Within MS1, Nb3CrC4 (No. 221) (-2% biaxial strain in the (001) plane) is found to have a cell volume per atom of 10.4 Å³ per atom.